trigonal Cs2CeBr6 (P-3m1) | DFT-r2SCAN | polycrystalline shear modulus in the Voigt-Reuss-Hill approximation: 5.87 GPa | VRH-averaged elastic modulus E: 15.24 GPa | single-crystal elastic constant C11: 24.56 GPa | single-crystal elastic constant C12: 9.14 GPa | single-crystal elastic constant C13: 6.76 GPa
HfH2S2 (C2/m) | rev-vdW-DF2 | polycrystalline shear modulus in the Voigt-Reuss-Hill approximation: 13.10 GPa | VRH-averaged elastic modulus E: 31.84 GPa | Poisson's ratio (Voigt–Reuss–Hill average): 0.215
rhombohedral SrLa2ZrO6 (R-3) | SevenNet-l3i5 (machine-learned potential) | polycrystalline shear modulus in the Voigt-Reuss-Hill approximation: 49.25 GPa | VRH-averaged elastic modulus E: 125.3 GPa | single-crystal elastic constant C11: 188.1 GPa | single-crystal elastic constant C12: 83.94 GPa | single-crystal elastic constant C13: 40.57 GPa | single-crystal elastic constant C33: 139.4 GPa
rhombohedral CsErTe2 (R-3m) | MACE-MPA-0 (machine-learned potential) | polycrystalline shear modulus in the Voigt-Reuss-Hill approximation: 15.23 GPa | VRH-averaged elastic modulus E: 38.11 GPa | single-crystal elastic constant C11: 47.69 GPa | single-crystal elastic constant C12: 11.73 GPa | single-crystal elastic constant C13: 15.16 GPa | single-crystal elastic constant C33: 51.02 GPa